* zircon-type hafnium orthosilicate, tantalum at the silicon position (TaSi): r2SCAN nearest-neighbour Ta–O distance, charge state +1 1.82 Å, displacement of Ta from the lattice site in charge state +1 0.00 Å, nearest-neighbour Ta–O distance, charge state 0 1.87 Å, displacement of Ta from the lattice site in charge state 0 0.00 Å, nearest-neighbour Ta–O distance, charge state -2 1.90 Å, displacement of Ta from the lattice site in charge state -2 0.50 Å
* rhombohedral barium titanium oxide, tantalum at the titanium position (TaTi): HSE06 nearest-neighbour Ta–O distance, charge state +1 1.93 Å, displacement of Ta from the lattice site in charge state +1 0.13 Å, nearest-neighbour Ta–O distance, charge state 0 1.94 Å, displacement of Ta from the lattice site in charge state 0 0.13 Å